Calculated properties

Task: estimate the r2SCAN+U result for O₇Si₂V₂ (space group Fd3̄m, cubic) (at a temperature of 300 K).
Answer: frequency at 50% cumulative lattice thermal conductivity 145 cm^-1 and frequency at 90% cumulative lattice thermal conductivity 603 cm^-1